DFT results

r2SCAN with a full core hole gives the O atom (of those within 4 Å) whose 1s level changes most at an O vacancy (charge +2) in amorphous In-Zn oxide (In:Zn = 1:1) (remark: such values missed their lab check; a learned potential made the glass; some sites aren't minima in HSE06; some sites include a lasting rearrangement of the glass) a shift of the centroid of the O K-edge absorption (relative to the same atom without the defect, mean over the 8 sites where it's bonded to 3 In and 1 Zn) of -0.13 eV and a shift of the centroid of the O K-edge absorption (relative to the same atom without the defect, mean over the 6 sites where it's bonded to 1 In and 3 Zn) of 0.01 eV.
r2SCAN with half a core hole predicts that the O atom (of those within 4 Å) whose 1s level changes most at an O vacancy (charge +2) in amorphous multicomponent oxide with In, Ga and Zn cations in a mole ratio of 1:4:1 (remark: such values missed their lab check; a learned potential made the glass; most sites include a lasting rearrangement of the glass) has a shift of the centroid of the O K-edge absorption (relative to the same atom without the defect, mean over 34 sites) of -0.11 eV, a shift of the centroid of the O K-edge absorption (relative to the same atom without the defect, lowest of 34 sites) of -0.65 eV, a shift of the centroid of the O K-edge absorption (relative to the same atom without the defect, highest of 34 sites) of 0.93 eV, a scatter (1σ) of the shift of the centroid of the O K-edge absorption (over 34 sites) of 0.29 eV, a shift of the centroid of the O K-edge absorption (relative to the same atom without the defect, mean over the 4 sites where it's bonded to 2 Ga and 1 Zn) of -0.18 eV and a shift of the centroid of the O K-edge absorption (relative to the same atom without the defect, mean over the 11 sites where it's bonded to 3 Ga) of -0.12 eV.